First-principles data

CuNb2HS4 (No. 51); r2SCAN meta-GGA; calculated Kane energy at the minimum direct band gap: 0.04 eV